DFT results

Q: What does r2SCAN ΔSCF on r2SCAN+rVV10 geometries give for a C atom (bonded to 3 C, and to Mo of the surface) of intact adsorbed Ru(EtCp)2 on bare Mo(110) surface (surface coverage 0.89 nm⁻²) (remark: not checked against measurements; partly dissociated, with a bond stretched by over 18%)?
A: The core-level C 1s binding-energy shift (relative to C bonded to 3 C and Ru in gaseous Ru(EtCp)2, after adding the adsorbate-free surface's work function) is -0.76 eV, the initial-state part of the C 1s shift (relative to C bonded to 3 C and Ru in gaseous Ru(EtCp)2, after adding the adsorbate-free surface's work function) is 1.76 eV and the final-state (screening) part of the C 1s shift (relative to C bonded to 3 C and Ru in gaseous Ru(EtCp)2, after adding the adsorbate-free surface's work function) is -2.52 eV.

Q: What does r2SCAN with semicore states give for a Ga atom (bonded to 5 O at 1.85 to 2.06 Å) in amorphous 1:4:1 indium-gallium-zinc oxide (quenched structure 7, no defects) (remark: such values missed their lab check; a learned potential made the glass)?
A: The NQCC C_Q for Ga-71 is -17.1 MHz.

Task: estimate the rev-vdW-DF2 result for atomic H adsorbed on Ir(111) precovered with 1.2 (Cp) per nm² (1.61 nm² cell).
Answer: shortest adsorbate-to-substrate H–Ir bond distance 1.60 Å

Q: What does r2SCAN+rVV10 give for the band of the O-H stretch of weakly hydrogen-bonded OH bonded to Si (3 modes per cell) at the reacting site after the step O-SiMe3* + Al2Me6 → O-Al2Me5* + SiMe4 (earlier: SiMe3(NMe2) binds at O-H and loses NMe2 as HNMe2) on α-cristobalite SiO2(101) surface with 4.9 single silanol groups per nm² (A_cell = 1.6 nm²) (remark: such values missed their lab check in r2SCAN+rVV10; the product may have lower forms)?
A: The ω_harm (intensity-weighted mean) is 3723 cm^-1 and the harmonic frequency of the deuterated isotopologue (D replacing H) is 2712 cm^-1.

Task: estimate the BEEF-vdW on rescaled rev-vdW-DF2 geometries result for Br substituting for one Ti atom in the outermost layer of the Si/Ti-terminated C54-TiSi2(131) surface (cell edges a₀ < b₀ < c₀, Br sits off the site in the optimized structure) (remark: the same calculation in rev-vdW-DF2 missed its lab check on pure metals; metastable, as the impurity lies lower away from the site).
Answer: incorporation energy of Br in place of Ti (Br supplied by gaseous HBr minus ½ H2, displaced atom going to crystalline Ti) 0.44 eV

Task: estimate the HSE06 result for the (Sc_Hf–Ta_Hf) defect complex in monoclinic HfO2 (charge -1, spin 1/2, about C1 symmetry, nucleus: Hf with 7 O at 2.04 to 2.24 Å, 3.42 Å from the atom with the most spin) (remark: hardly checked against measurements for such a metal; the isotropic part lacks core polarization).
Answer: ¹⁷⁷Hf HFC principal value Aii (lowest in magnitude) 19.5 MHz, ¹⁷⁷Hf principal hyperfine coupling constant (middle by magnitude) 20.3 MHz and principal component of A(¹⁷⁷Hf) with the largest absolute value 20.8 MHz

Task: estimate the HSE06 on r2SCAN geometries result for a Zn atom (bonded to 3 O; to 4 O without the defect; 2.55 Å from the defect) at an O vacancy holding one H (charge +1; as H on metal; the missing O was bonded to 1 In, 1 Ga and 2 Zn; nearest metals Ga at 1.9 Å, Zn at 2.3 Å, In at 2.5 Å, Zn at 2.6 Å and Ga at 3.2 Å) in amorphous 3:2:1 indium-gallium-zinc oxide (remark: such values missed their lab check; a learned potential made the glass; includes a lasting rearrangement of the glass).
Answer: ⁶⁷Zn quadrupolar coupling constant C_Q 54.8 MHz

Task: estimate the transition-state theory on r2SCAN+rVV10 result for the etch step (*Ge)SiH2(OH) + H2O(g) → *GeH + SiH2(OH)2(g) (H2O breaking the last Si-Ge back bond) on H-Ge(111) surface with each top Ge atom singly terminated (1.25 nm² slab model) (remark: this method missed its lab check on barriers).
Answer: log10 of the reaction rate per free site in s⁻¹ from the gas phase at 1 Torr and 25 °C -11.8, log10 of the reaction rate per free site in s⁻¹ from the gas phase at 1 Torr and 250 °C -5.8, log10 of the reaction rate per free site in s⁻¹ from the gas phase at 1 Torr and 600 °C -2.5, log₁₀[k(25 °C)/s⁻¹] for reaction from the adsorbed complex -8.2, log₁₀[k(250 °C)/s⁻¹] for reaction from the adsorbed complex 0.1 and log₁₀[k(600 °C)/s⁻¹] for reaction from the adsorbed complex 4.5

Task: estimate the LAK on r2SCAN geometries result for an O atom (bonded to 1 In and 2 Ga; 3.69 Å from the defect) at interstitial H (charge -1; as a hydroxyl; nearest metals Ga at 2.1 Å, Ga at 2.3 Å, In at 2.4 Å, Zn at 2.7 Å and Zn at 3.2 Å) in amorphous In-Ga-Zn oxide (In:Ga:Zn = 2:3:1) (remark: such values missed their lab check; a learned potential made the glass; the structure isn't a minimum in HSE06; metals trap two of the electrons, and in HSE06 such forms are almost never as stable as charge +1).
Answer: oxygen-17 quadrupolar coupling C_Q 5.04 MHz

Task: estimate the LC-ωPBE result for a Si dangling bond (backed by two Si and one O) near the interface of Al2O3 on Si(001) (0.6 Å into the Si from interface 1, the upper (001) face of Si against Al2O3, total charge 0, reaction: Si• + HCl → Si-Cl + H) (remark: one path at one site in one model; not checked against measurements).
Answer: reaction energy ΔEr with non-interacting reactants and non-interacting products 0.90 eV

Task: estimate the r2SCAN+rVV10//rev-vdW-DF2 result for the reaction SiBr3CH3* → SiBr2CH3* + Br* on Mo/Si-terminated tetragonal MoSi2(110) (remark: the same calculation in rev-vdW-DF2 missed its lab check; further bonds break past the saddle).
Answer: activation energy (Ea) relative to the adsorbed reactant state 0.36 eV and transition-state energy relative to the gas-phase reactant -1.82 eV

Task: estimate the r2SCAN+rVV10 result for the etch step *Al + *NH + HCl(g) + H2O(g) → *Al-Cl + *NH-H + H2O(g) (HCl splitting its H-Cl bond over Al and NH, with H2O as the proton's relay) on AlN(10-10) with each topmost Al capped by one OH and each topmost N by one H (0.93 nm² slab model) (remark: the saddle covers only a later part of the step; the surface is metastable, as it has a lower form; so low a frequency is only rough).
Answer: lower bound on the imaginary frequency of the transition state 128 cm^-1